Computed values

[PBEsol on HSE06 geometries] tetragonal rutile stannic oxide, Sn-site In (In_Sn), charge state 0, total spin 1/2, point group approx. Cs: summed spin population Σρ(In) = 0.00 electrons, summed spin population Σρ(O) = 1.03 electrons, summed spin population Σρ(Sn) = -0.03 electrons